Q: What does r2SCAN shifted to the HSE06 gap give for monoclinic BaPdS2O8 (C2/m)?
A: The direct absorption edge (α = 1 μm⁻¹) is 4.08 eV, the calculated absorption threshold measured from the band-gap energy is 0.76 eV, the direct absorption edge (α = 10 μm⁻¹) is 4.90 eV, the direct-transition absorption coefficient α(589 nm) is 0.00 per μm and the photovoltaic efficiency limit of a 0.5 μm film from direct optical transitions is 0.3 %.

Q: What does DFT-r2SCAN give for monoclinic Ga2WTi8 (C2/m)?
A: The closest Ti–Ga contact distance is 2.68 Å, the shortest Ti–Ti bond length is 2.70 Å and the closest Ti–W contact distance is 2.72 Å.

Q: What does r2SCAN+U give for Na3Fe5O9 (C2/c)?
A: The effective electron mass in the c direction is 13 m₀.

Q: What does r2SCAN+rVV10 give for Li2NpTe3 (C2/m)?
A: The magnetic moment is 0.0 μ_B/atom.